First-principles data

At the ωB97M-V without VV10//ωB97X-D3(BJ) level, gaseous Ga(NCO)3 (name: tris(isocyanato)gallium) shows a permanent dipole moment (PDM) of 0.03 D.